Compound  Case  Functional  Length of the new Si-F bond in the product [Å]  Length of the new Si-H bond in the product [Å]
Si(110):F (1 F per top Si)  etch step (*Si)(*SiF)2SiF + HF(g) → (*Si)(*SiF)SiF2 + *SiHF (HF breaking the Si-Si chain bond), lateral cell size: 1.25 nm²  r2SCAN+rVV10  1.61  1.51